{"formula": "calcium pernitride", "sg": "I4/mmm", "xc": "r²SCAN", "density [g/cm3]": 2.92, "E_compound − E_competing phases [meV per atom]": -71, "cohesive energy (E_coh) [eV/atom]": 4.53, "total DOS at the Fermi energy [per eV per atom]": 0.09}
{"formula": "WRu3", "sg": "P-6m2", "xc": "r²SCAN", "ΔE_f [eV/atom]": 0.08}